Relaxed structures from a DFT study of these cases:
- an O vacancy with added Cl near the interface of amorphous HfO2 on amorphous InGaZnO4
- an O vacancy near the interface of amorphous HfO2 on amorphous InGaZnO4

They can include metastable forms and reference structures, such as a clean host or a free molecule. Learned potentials proposed many of the starting structures, and made any amorphous part.

A periodic cell (ClGa20Hf40In20O159Zn20, charge +3), relaxed in r2SCAN:
260
Lattice="11 0 0 0 11 0 0 0 26.3517" pbc="T T T"
O 7.789 1.025 0.068
O 5.927 8.391 0.094
In 1.636 9.32 0.232
O 5.139 0.054 0.454
O 4.211 5.721 0.464
O 3.333 8.28 0.741
Ga 0.805 4.321 0.77
In 9.414 2.167 0.937
O 10.27 5.553 0.865
Zn 5.217 1.985 1.043
O 0.155 7.956 1.115
Zn 6.947 7.527 1.571
O 7.531 9.748 1.559
O 7.125 5.429 1.713
In 4.793 9.556 1.851
In 9.64 9.592 1.881
O 0.707 10.297 1.865
In 1.85 1.04 1.955
O 0.749 2.852 2.049
O 1.763 5.372 2.024
Zn 7.225 0.563 2.124
O 3.64 2.139 2.224
Ga 8.931 5.508 2.293
In 3.567 6.597 2.31
O 8.766 7.466 2.271
O 6.623 2.402 2.365
Ga 0.599 6.797 2.484
O 9.226 0.814 2.641
O 9.191 3.649 2.681
O 5.328 7.731 2.782
Zn 2.89 3.747 2.923
Zn 6.137 4.183 2.864
O 3.175 10.442 2.863
O 1.925 7.821 3.194
O 5.812 10.848 3.442
O 4.469 4.849 3.46
O 10.414 5.94 3.646
Ga 1.586 9.617 3.605
Zn 4.203 0.933 3.748
In 0.085 3.873 3.826
Zn 8.116 2.447 3.88
O 10.318 9.306 3.939
O 1.225 0.606 4.124
O 7.693 5.978 4.497
In 9.128 7.618 4.525
In 10.197 0.389 4.617
O 1.978 4.002 4.633
In 5.809 7.171 4.734
O 3.687 6.805 4.944
Ga 6.834 10.37 4.865
O 7.297 8.644 5.002
O 6.763 3.258 5.058
O 8.177 0.671 5.238
O 10.217 2.623 5.217
O 3.75 1.735 5.431
O 2.074 9.426 5.473
In 3.677 4.778 5.55
Ga 7.298 4.809 5.867
In 2.048 0.613 6.117
Zn 5.445 2.146 6.103
Ga 3.024 7.995 6.132
O 5.675 5.605 6.301
O 6.017 0.073 6.378
O 9.963 7.531 6.468
O 10.984 10.75 6.52
O 4.78 8.456 6.722
Zn 0.433 8.808 6.756
Ga 10.692 3.044 6.948
Ga 7.78 0.96 7.097
O 0.131 4.758 7.427
O 8.393 4.892 7.358
O 1.873 7.431 7.442
Ga 9.824 6.092 7.548
Ga 4.924 10.112 7.501
O 3.343 4.458 7.584
O 1.047 1.916 7.657
O 6.506 2.228 7.727
Zn 5.622 6.964 7.697
O 3.206 10.741 7.74
O 9.246 2.152 7.766
Zn 1.806 5.589 8.057
O 8.514 10.62 8.142
In 10.465 0.411 8.463
O 7.284 7.251 8.651
In 7.876 3.452 8.882
O 0.683 9.571 8.872
O 5.807 10.346 9.087
Zn 2.088 2.262 9.206
Ga 4.281 4.487 9.241
O 4.614 6.406 9.245
O 10.356 6.68 9.291
In 7.654 9.151 9.258
Ga 2.462 10.004 9.274
Zn 5.591 1.36 9.433
O 4.001 2.631 9.572
O 6.191 4.426 9.992
Ga 0.006 8.307 10.039
O 3.713 8.888 10.028
O 2.508 5.362 10.101
O 7.285 1.914 10.258
O 2.288 0.456 10.36
O 10.215 0.947 10.461
O 9.164 3.947 10.499
In 6.457 6.521 10.485
Ga 3.26 7.106 10.481
O 9.396 9.041 10.62
Ga 9.777 5.656 10.716
O 1.336 2.751 10.985
O 1.488 7.833 11.065
O 6.593 8.714 11.124
Ga 5.027 9.814 11.072
O 5.209 0.624 11.336
In 8.399 0.563 11.308
Zn 0.76 0.522 11.569
In 3.538 1.781 11.6
Ga 1.845 4.389 11.614
O 8.323 6.398 11.555
Zn 6.911 3.268 11.665
O 0.125 5.197 11.891
O 4.672 6.71 11.856
O 3.632 3.859 12.081
In 10.126 3.12 12.241
In 8.746 8.399 12.552
O 0.562 9.927 12.677
O 8.185 2.155 12.802
Ga 4.585 5.173 12.816
O 4.407 9.341 12.819
Ga 1.23 8.253 12.936
O 8.328 10.47 13.049
O 6.33 4.493 13.075
O 10.98 1.511 13.228
Zn 5.737 8.101 13.2
O 2.904 1.033 13.447
O 10.545 7.457 13.354
Zn 7.959 5.686 13.511
O 2.143 6.667 13.528
O 1.389 3.931 13.568
O 7.375 7.501 13.797
O 9.54 4.518 13.932
Zn 10.487 10.689 14.011
Hf 0.323 5.668 14.079
Zn 3.42 10.285 14.13
Hf 7.746 1 14.527
Hf 1.567 2.136 14.452
O 5.856 2.211 14.71
O 4.333 5.378 14.658
O 2.112 8.811 14.83
Hf 5.815 4.134 15.233
O 4.991 8.045 15.305
Hf 3.088 6.96 15.372
O 9.25 10.937 15.458
O 0.901 0.328 15.612
O 7.425 5.236 15.611
O 6.444 0.015 15.735
O 8.591 2.384 15.718
O 0.203 2.907 15.841
O 1.738 5.552 15.921
O 10.287 6.036 15.863
O 2.95 2.503 15.96
Hf 9.368 4.234 16.124
O 3.955 10.547 16.063
Hf 4.774 1.432 16.317
O 5.125 7.154 16.537
Hf 1.391 9.642 16.64
Hf 10.233 1.262 16.711
O 7.498 8.345 16.66
Hf 5.733 9.449 16.686
O 5.33 3.467 17.026
O 10.85 8.342 17.04
O 2.472 7.811 17.223
Hf 7.192 6.414 17.37
Hf 1.784 3.435 17.48
Hf 0.581 6.438 17.468
O 10.838 4.292 17.703
O 8.363 4.807 17.837
Hf 9.041 9.038 17.921
O 10.364 10.664 17.949
O 5.531 1.104 18.121
O 0.899 1.803 18.244
O 2.314 10.326 18.239
O 9.222 2.055 18.311
O 7.765 10.47 18.541
O 3.21 2.535 18.641
O 2.006 5.282 18.616
O 5.128 9.391 18.615
Cl 5.359 5.812 18.846
O 8.168 7.358 18.822
Hf 5.211 3.017 19.192
O 10.492 6.186 19.211
Hf 3.232 8.595 19.217
Hf 9.593 3.885 19.351
Hf 2.283 0.936 19.576
Hf 9.4 0.543 19.689
O 1.387 7.906 19.717
Hf 6.088 10.884 19.833
O 9.766 9.031 19.92
O 7.001 3.107 20.038
Hf 1.161 5.815 20.413
O 0.353 0.286 20.539
O 4.761 1.353 20.483
O 0.323 4.012 20.614
Hf 9.123 7.023 20.624
O 2.865 10.053 20.61
O 8.64 5.068 20.658
O 9.571 2.267 20.803
O 4.309 3.954 20.811
O 3.934 7.582 20.791
O 7.822 0.201 20.945
Hf 0.534 9.24 21.125
O 2.206 2.042 21.328
O 5.812 9.734 21.5
O 10.89 7.1 21.706
Hf 0.294 2.248 21.892
Hf 7.466 3.82 21.897
Hf 4.311 5.761 21.887
O 7.849 7.816 21.92
O 6.265 5.451 22.08
O 2.206 5.896 22.1
Hf 4.074 2.356 22.324
Hf 3.953 9.241 22.391
O 9.946 9.628 22.514
Hf 7.767 9.788 22.474
O 1.873 8.729 22.586
O 3.962 0.242 22.845
O 6.081 2.602 22.902
O 8.428 5.301 23.204
O 4.863 7.427 23.224
O 8.667 2.766 23.302
O 3.928 4.306 23.293
O 0.526 0.807 23.438
O 0.361 3.392 23.533
Hf 1.257 7.024 23.542
Hf 7.025 6.752 23.612
O 8.417 0.087 24.034
O 7.107 8.791 24.118
O 3.176 2.101 24.283
Hf 9.639 4.242 24.401
Hf 10.29 10.434 24.428
O 6.038 0.301 24.519
O 10.761 6.052 24.535
Hf 7.212 1.986 24.602
O 3.746 9.312 24.572
O 2.691 6.458 24.753
Hf 4.05 0.28 24.912
O 5.689 5.755 24.883
O 0.452 8.63 24.89
Hf 1.157 2.017 25.036
Hf 3.963 4.287 25.29
Hf 4.375 7.406 25.421
O 8.165 6.581 25.453
O 5.448 2.952 25.723
O 8.158 3.568 25.696
Hf 7.154 10.024 25.824
O 10.718 0.758 25.916
Hf 9.954 7.263 25.95
O 9.194 9.287 25.944
O 10.695 3.262 25.984
O 2.184 3.664 26.046
O 2.305 0.423 26.142
Zn 6.943 5.013 26.202

A periodic cell (ClGa20Hf40In20O159Zn20, charge +2, net moment 1 μB), relaxed in r2SCAN:
260
Lattice="11 0 0 0 11 0 0 0 26.3517" pbc="T T T"
O 7.78 1.011 0.055
O 5.991 8.359 0.114
In 1.67 9.283 0.255
O 5.114 0.047 0.457
O 4.297 5.69 0.465
Ga 0.787 4.324 0.747
O 3.386 8.245 0.71
In 9.412 2.183 0.905
O 10.286 5.571 0.924
Zn 5.189 1.983 1.026
O 0.186 7.933 1.123
Zn 6.955 7.548 1.647
O 7.55 9.759 1.55
O 7.133 5.451 1.738
In 1.827 1.035 1.925
In 4.789 9.558 1.851
In 9.646 9.592 1.882
O 0.7 10.282 1.856
O 0.706 2.839 2.008
O 1.787 5.358 1.998
Zn 7.22 0.58 2.089
O 3.612 2.14 2.201
O 6.608 2.419 2.328
Ga 8.934 5.521 2.329
In 3.593 6.589 2.28
O 8.782 7.483 2.293
Ga 0.617 6.768 2.495
O 9.221 0.833 2.629
O 9.18 3.66 2.69
O 5.326 7.75 2.806
O 3.16 10.44 2.845
Zn 2.897 3.755 2.912
Zn 6.148 4.189 2.908
O 1.944 7.82 3.17
O 5.806 10.867 3.418
O 4.463 4.86 3.461
Ga 1.575 9.613 3.602
Zn 4.182 0.934 3.73
O 10.427 5.941 3.672
In 0.082 3.857 3.811
Zn 8.108 2.44 3.861
O 10.333 9.32 3.94
O 1.222 0.624 4.104
O 7.694 6.014 4.501
In 9.138 7.641 4.542
In 10.196 0.41 4.608
O 1.973 4.01 4.611
In 5.8 7.215 4.769
Ga 6.831 10.407 4.847
O 6.744 3.303 5.007
O 3.678 6.819 4.95
O 7.305 8.682 4.983
O 8.171 0.712 5.218
O 10.222 2.632 5.221
O 3.74 1.756 5.405
O 2.071 9.441 5.459
In 3.659 4.798 5.55
Ga 7.293 4.831 5.86
In 2.039 0.637 6.105
Zn 5.432 2.176 6.084
Ga 3.02 8.016 6.134
O 6 0.117 6.342
O 5.673 5.627 6.302
O 9.96 7.562 6.479
O 10.986 10.774 6.505
O 4.791 8.48 6.696
Zn 0.435 8.833 6.776
Ga 10.685 3.075 6.952
Ga 7.774 1.004 7.086
O 8.389 4.919 7.346
O 0.126 4.79 7.421
O 1.868 7.456 7.439
Ga 4.922 10.143 7.477
O 1.043 1.943 7.645
O 3.33 4.48 7.579
Ga 9.816 6.121 7.56
O 6.505 2.28 7.694
Zn 5.621 6.984 7.707
O 3.196 10.751 7.715
O 9.235 2.19 7.766
Zn 1.798 5.617 8.079
O 8.512 10.64 8.089
In 10.456 0.435 8.448
O 7.273 7.284 8.659
In 7.857 3.503 8.89
O 0.681 9.602 8.858
O 5.817 10.401 9.039
Zn 2.082 2.299 9.198
Ga 4.272 4.522 9.248
O 4.586 6.44 9.227
In 7.642 9.197 9.242
O 10.343 6.716 9.293
Ga 2.464 10.035 9.271
Zn 5.58 1.383 9.424
O 4 2.656 9.551
O 6.175 4.486 9.999
Ga 10.991 8.352 10.042
O 3.724 8.925 10.008
O 2.485 5.396 10.085
O 2.28 0.499 10.337
O 7.251 1.983 10.255
O 10.189 0.972 10.431
O 9.152 4.003 10.495
In 6.421 6.597 10.516
Ga 3.24 7.148 10.484
O 9.379 9.076 10.602
Ga 9.754 5.716 10.735
O 1.304 2.788 10.962
O 1.478 7.887 11.052
O 6.602 8.775 11.098
Ga 5.015 9.817 11.123
O 5.211 0.636 11.322
In 8.373 0.632 11.295
Zn 0.744 0.592 11.546
In 3.545 1.798 11.593
Ga 1.828 4.418 11.605
O 8.293 6.443 11.571
Zn 6.901 3.351 11.689
O 4.631 6.756 11.83
O 0.124 5.255 11.881
O 3.624 3.882 12.026
In 10.113 3.191 12.251
In 8.652 8.455 12.529
O 0.56 9.992 12.648
O 8.173 2.219 12.787
Ga 4.584 5.196 12.765
O 4.329 9.375 12.813
Ga 1.189 8.312 12.935
O 8.29 10.532 13.016
O 6.314 4.571 13.1
O 10.958 1.557 13.204
O 10.497 7.514 13.328
O 2.89 1.06 13.428
O 2.114 6.756 13.525
Zn 5.604 8.175 13.472
O 1.376 3.972 13.558
Zn 7.924 5.748 13.552
O 7.313 7.567 13.811
O 9.547 4.569 13.908
Zn 10.45 10.721 13.967
Hf 0.331 5.744 14.079
Zn 3.362 10.295 14.179
Hf 1.551 2.161 14.428
Hf 7.711 1.084 14.516
O 4.245 5.458 14.552
O 5.897 2.392 14.787
O 2.007 8.857 14.882
Hf 5.721 4.358 15.372
Hf 3.108 7.055 15.368
O 4.834 8.177 15.382
O 9.218 10.98 15.396
O 6.386 0.032 15.628
O 0.879 0.346 15.618
O 7.49 5.25 15.604
O 8.608 2.391 15.738
O 0.196 2.897 15.831
O 2.939 2.555 15.914
O 1.738 5.609 15.923
O 10.295 6.068 15.857
Hf 9.388 4.245 16.068
O 3.892 10.655 16.068
Hf 4.778 1.484 16.262
Hf 5.67 9.479 16.639
Hf 10.211 1.244 16.684
Hf 1.284 9.662 16.703
O 5.25 6.182 16.771
O 7.4 8.285 16.83
O 5.25 3.473 17.096
O 10.799 8.285 17.139
O 2.473 7.834 17.258
Hf 1.78 3.418 17.442
Hf 7.236 6.331 17.47
Hf 0.602 6.418 17.488
O 10.892 4.34 17.64
O 8.418 4.705 17.812
O 10.373 10.618 17.9
O 5.518 1.076 18.063
Hf 9.011 8.937 18.085
O 0.874 1.843 18.292
O 9.255 2.033 18.325
O 2.262 10.32 18.282
O 3.181 2.501 18.603
O 2.039 5.235 18.628
O 5.093 9.415 18.587
O 7.81 10.486 18.602
O 8.218 7.247 18.988
Hf 5.083 2.941 19.133
Cl 5.622 5.577 19.21
Hf 3.248 8.601 19.193
Hf 9.735 3.834 19.288
O 10.485 6.069 19.323
Hf 2.322 0.903 19.638
Hf 9.45 0.497 19.689
O 1.395 7.824 19.717
Hf 6.162 0.055 19.856
O 9.811 9.053 19.981
O 6.763 2.372 20.117
O 4.432 1.193 20.382
Hf 1.241 5.789 20.422
O 8.423 4.782 20.452
O 0.345 0.272 20.593
O 2.779 9.97 20.649
O 0.336 3.994 20.667
O 3.983 7.549 20.748
O 9.496 2.277 20.828
O 4.329 3.835 20.846
Hf 9.115 6.665 20.853
O 7.937 0.142 21.011
Hf 0.546 9.171 21.131
O 2.147 2.055 21.366
O 5.832 9.81 21.487
Hf 7.428 3.454 21.714
O 10.969 7.027 21.765
O 7.781 7.784 21.822
Hf 0.244 2.239 21.902
Hf 4.425 5.698 21.865
O 2.325 5.848 22.096
O 6.374 5.186 22.197
Hf 4.01 2.283 22.328
Hf 3.994 9.189 22.34
Hf 7.796 9.717 22.451
O 1.922 8.667 22.622
O 9.974 9.53 22.584
O 3.913 0.187 22.849
O 8.826 5.564 22.836
O 6.032 2.393 22.858
O 4.957 7.351 23.147
O 8.544 2.872 23.31
O 3.985 4.259 23.289
O 0.49 0.796 23.451
O 0.273 3.387 23.534
Hf 7.152 6.653 23.537
Hf 1.361 6.96 23.539
O 8.42 0.036 24.045
O 7.181 8.674 24.131
O 3.133 2.063 24.281
Hf 9.558 4.389 24.381
Hf 10.298 10.399 24.434
O 6.028 0.244 24.538
O 3.837 9.241 24.538
Hf 7.148 1.982 24.625
O 10.943 5.997 24.641
O 2.825 6.362 24.742
Hf 4.027 0.229 24.896
O 5.787 5.769 24.88
O 0.497 8.592 24.916
Hf 1.1 2.038 25.015
Hf 3.93 4.309 25.274
O 8.374 6.266 25.266
Hf 4.488 7.386 25.378
O 5.438 2.945 25.694
O 8.13 3.561 25.687
Hf 7.178 9.991 25.803
O 10.691 0.782 25.928
O 10.653 3.325 25.942
Hf 10.034 7.24 25.945
O 9.206 9.215 25.944
O 2.172 3.655 26.033
O 2.287 0.366 26.123
Zn 6.89 4.956 26.261

A periodic cell (ClGa20Hf40In20O159Zn20, charge +2, net moment 1 μB), relaxed in r2SCAN:
260
Lattice="11 0 0 0 11 0 0 0 26.3517" pbc="T T T"
O 7.801 1.018 0.065
O 5.922 8.411 0.101
In 1.626 9.311 0.236
O 5.118 0.087 0.49
O 4.249 5.738 0.473
O 3.334 8.276 0.736
Ga 0.799 4.317 0.769
In 9.412 2.165 0.94
O 10.264 5.556 0.857
Zn 5.207 2.021 1.058
O 0.135 7.958 1.108
O 7.543 9.749 1.539
Zn 6.942 7.538 1.575
O 7.122 5.439 1.697
In 4.785 9.559 1.852
In 9.638 9.589 1.879
O 0.699 10.294 1.869
In 1.841 1.04 1.964
O 1.764 5.38 2.007
Zn 7.217 0.567 2.099
O 0.741 2.856 2.054
O 3.628 2.146 2.233
Ga 8.926 5.513 2.283
In 3.571 6.602 2.313
O 8.758 7.469 2.28
O 6.624 2.412 2.367
Ga 0.594 6.795 2.471
O 9.22 0.817 2.641
O 9.183 3.656 2.68
O 5.329 7.741 2.788
Zn 2.881 3.754 2.929
Zn 6.142 4.2 2.867
O 3.167 10.442 2.87
O 1.916 7.825 3.178
O 5.813 10.854 3.429
O 4.464 4.852 3.457
O 10.411 5.944 3.638
Ga 1.572 9.617 3.606
Zn 4.201 0.933 3.75
In 0.074 3.878 3.83
Zn 8.104 2.451 3.882
O 10.316 9.31 3.939
O 1.216 0.619 4.12
O 7.684 5.988 4.498
In 9.124 7.622 4.526
In 10.189 0.397 4.616
O 1.967 4.024 4.63
In 5.805 7.194 4.747
O 3.68 6.816 4.927
Ga 6.83 10.387 4.861
O 7.299 8.662 4.995
O 6.747 3.274 5.052
O 8.168 0.692 5.23
O 10.205 2.633 5.219
O 3.74 1.747 5.424
O 2.066 9.434 5.463
In 3.668 4.794 5.552
Ga 7.287 4.818 5.872
In 2.039 0.623 6.114
Zn 5.431 2.16 6.109
Ga 3.017 8.004 6.122
O 5.667 5.621 6.298
O 6 0.092 6.362
O 9.953 7.539 6.466
O 10.98 10.76 6.511
O 4.78 8.464 6.702
Zn 0.425 8.815 6.765
Ga 10.678 3.06 6.952
Ga 7.776 0.979 7.094
O 0.122 4.774 7.421
O 8.387 4.895 7.356
O 1.863 7.435 7.421
Ga 4.914 10.121 7.491
O 1.036 1.928 7.645
O 3.335 4.474 7.578
Ga 9.81 6.105 7.556
O 6.506 2.245 7.723
Zn 5.614 6.974 7.705
O 3.193 10.74 7.724
O 9.236 2.164 7.768
Zn 1.797 5.602 8.073
O 8.515 10.618 8.1
In 10.457 0.42 8.458
O 7.284 7.255 8.642
In 7.869 3.469 8.904
O 0.669 9.577 8.851
O 5.817 10.366 9.058
Zn 2.074 2.275 9.197
Ga 4.275 4.493 9.247
O 4.612 6.405 9.24
In 7.66 9.161 9.238
O 10.35 6.699 9.288
Ga 2.451 10.001 9.267
Zn 5.599 1.376 9.428
O 3.994 2.63 9.53
O 6.187 4.437 10.003
Ga 10.992 8.331 10.045
O 3.731 8.886 9.96
O 2.49 5.388 10.082
O 2.267 0.46 10.341
O 7.29 1.928 10.272
O 10.202 0.95 10.45
O 9.188 3.957 10.488
In 6.452 6.548 10.499
Ga 3.259 7.125 10.486
O 9.381 9.055 10.614
Ga 9.779 5.673 10.72
O 1.319 2.768 10.964
O 1.493 7.888 11.045
Ga 5.04 9.816 11.04
O 6.616 8.742 11.089
O 5.212 0.636 11.306
In 8.399 0.567 11.327
Zn 0.748 0.534 11.57
In 3.532 1.775 11.573
Ga 1.844 4.404 11.604
O 8.319 6.399 11.555
Zn 6.903 3.26 11.705
O 4.666 6.715 11.839
O 0.138 5.226 11.876
O 3.646 3.858 11.989
In 10.135 3.137 12.241
In 8.683 8.402 12.546
O 4.348 9.36 12.719
O 0.503 9.944 12.654
O 8.185 2.149 12.82
Ga 4.624 5.138 12.753
Ga 1.205 8.286 12.929
O 6.337 4.495 13.098
O 8.329 10.479 13.069
O 10.974 1.519 13.225
O 10.517 7.473 13.338
Zn 5.615 8.111 13.331
O 2.902 1.044 13.419
O 1.404 3.94 13.542
Zn 7.95 5.671 13.526
O 2.13 6.691 13.462
O 7.313 7.488 13.775
O 9.582 4.508 13.911
Zn 10.437 10.693 14.011
Hf 0.33 5.702 14.07
Zn 3.442 10.282 14.099
Hf 1.575 2.149 14.434
O 4.255 5.366 14.543
Hf 7.727 1.031 14.558
O 5.91 2.322 14.818
O 2.075 8.822 14.766
O 4.824 8.147 15.228
Hf 3.135 6.986 15.275
Hf 5.739 4.286 15.392
O 9.218 10.901 15.499
O 0.892 0.328 15.598
O 7.528 5.158 15.568
O 6.347 10.98 15.623
O 8.64 2.341 15.753
O 0.228 2.886 15.833
O 2.974 2.546 15.926
O 1.71 5.606 15.852
O 10.258 6.053 15.861
Hf 9.43 4.193 16.107
O 3.831 10.61 16.05
Hf 4.783 1.443 16.311
Hf 5.64 9.374 16.53
Hf 1.465 9.657 16.587
Hf 10.256 1.237 16.723
O 5.324 6.138 16.709
O 7.422 8.332 16.674
O 10.899 8.37 17.003
O 5.309 3.4 17.121
O 2.561 7.816 17.174
Hf 7.307 6.34 17.317
Hf 0.605 6.436 17.427
Hf 1.837 3.427 17.471
O 10.917 4.299 17.66
O 8.46 4.739 17.833
Hf 9.049 9.058 17.871
O 10.368 10.672 17.987
O 5.535 1.022 18.113
O 0.945 1.788 18.238
O 9.3 2.071 18.345
O 2.323 10.287 18.257
O 2.076 5.274 18.518
O 5.114 9.261 18.52
O 3.24 2.482 18.642
O 7.803 10.484 18.556
O 8.33 7.343 18.758
Cl 5.72 5.683 19.075
Hf 3.228 8.496 19.128
Hf 5.241 2.939 19.208
O 10.606 6.112 19.242
Hf 9.753 3.913 19.359
Hf 2.32 0.894 19.552
O 1.298 7.98 19.591
Hf 9.408 0.544 19.706
Hf 6.083 10.792 19.77
O 9.761 9.058 19.93
O 7.007 2.99 20.09
Hf 1.395 5.924 20.366
O 3.519 6.966 20.425
O 0.393 0.277 20.538
O 4.781 1.264 20.486
O 0.491 4.033 20.591
O 8.683 5.04 20.639
Hf 9.211 6.995 20.57
O 2.979 9.925 20.601
O 9.634 2.294 20.827
O 4.31 3.865 20.829
O 7.796 0.166 20.954
Hf 0.54 9.231 21.091
O 2.271 1.962 21.339
O 5.788 9.609 21.431
O 10.972 7.128 21.672
Hf 0.375 2.299 21.861
Hf 7.51 3.774 21.872
Hf 4.272 5.655 21.902
O 7.909 7.763 21.895
O 6.259 5.387 22.086
O 2.147 5.731 22.224
Hf 4.11 2.309 22.33
Hf 3.954 9.307 22.427
Hf 7.794 9.737 22.434
O 9.954 9.613 22.509
O 1.916 8.693 22.56
O 4.019 0.236 22.884
O 6.11 2.576 22.913
O 4.775 7.416 23.071
O 8.45 5.282 23.188
O 8.679 2.743 23.321
O 3.94 4.229 23.321
O 0.537 0.804 23.435
O 0.37 3.383 23.544
Hf 7.038 6.719 23.545
Hf 1.276 6.993 23.528
O 8.398 0.037 24.023
O 7.033 8.767 24.07
O 3.163 2.054 24.3
Hf 9.644 4.231 24.399
Hf 10.297 10.431 24.404
O 10.768 6.047 24.526
O 6.032 0.311 24.562
Hf 7.216 1.987 24.606
O 3.755 9.32 24.594
O 5.672 5.804 24.845
O 2.708 6.448 24.784
O 0.46 8.638 24.885
Hf 4.052 0.29 24.972
Hf 1.15 2 25.03
Hf 3.948 4.311 25.312
O 8.165 6.58 25.416
Hf 4.381 7.426 25.401
O 5.441 2.984 25.738
O 8.149 3.58 25.695
Hf 7.171 10.009 25.795
O 10.71 0.747 25.911
Hf 9.952 7.261 25.925
O 9.186 9.267 25.91
O 10.691 3.255 25.989
O 2.184 3.658 26.054
O 2.295 0.41 26.172
Zn 6.929 5.036 26.177
